compound & symmetry & system & observed & method & calculated widest gap in the density of states around EF [eV] & calculated highest occupied to lowest unoccupied eigenvalue gap [eV] \\
\hline
ordered Mg0.5Zn0.5Se & P3m1, no. 156 & at a (0001) biaxial strain of -0.8% & - & PBE0@PBE & 3.534 & 3.534 \\
Na3CuO2 & Ibam, no. 72 & Va_Na (q = 0) (11-fold site), cell size N_atoms = 24 & - & PBEsol & 1.328 & 0.050 \\
HfO2 & P42/nmc & - & HfO2 (amorphous): band gap = 5.7 eV (electron energy loss spectroscopy) & TPSS & 4.766 & 4.766 \\
ordered Mg0.5Zn0.5WO4 & P2, no. 3 & Nb_W (site 2 of 2), 1-in-4 replacement & - & PW91 & 2.951 & 0.000 \\